Calculated properties

We ran RPBE on Al-doped Σ9 (221)[11̄0] symmetric tilt grain boundary of fcc Rh (one solute atom per 0.87 nm²) (remark: the same calculation in r2SCAN missed its lab check) and found that its energy change on moving the solute from a substitutional site in bulk Rh to the most stable segregation site is -0.08 eV.

When Al at the Rh(111)/β-Si₃N₄(0001) coincidence interface (one solute atom per 1.56 nm², matched at 25:3 surface cells, rotated by 30°, Si3N4 strained by 2% and 2%) is calculated with r²SCAN (remark: not checked against measurements; an idealized interface, with no sites tried inside the Si3N4), the energy change on moving the solute from a substitutional site in bulk Rh to the most stable segregation site is -0.40 eV.